| crystal | symmetry | theory | result |
|---|---|---|---|
| Al$_{2}$Ca$_{3}$Sn$_{4}$ | C2/m | r²SCAN | elastic constant C$_{46}$ 3.4 GPa |
| Cu3SiS4 | I-42m | r²SCAN | number of electrons in occupied 3d states per Cu atom 9.7; occupied Cu 3d band centre relative to E$_{F}$ -2.13 eV; number of electrons in occupied 3p states per Si atom 2.2; number of electrons in occupied 3p states per S atom 4.8; occupied S 3p band centre relative to E$_{F}$ -4.10 eV |
| LaAl$_{4}$Cm$_{3}$O$_{12}$ | R32 | HSE06 | calculated band gap E$_{g}$ 5.75 eV |
| Ba$_{4}$HfO$_{6}$ | R-3c | r²SCAN | magnitude of the O quadrupole coupling constant 0.656 MHz; highest NQR transition frequency for O 0.182 MHz |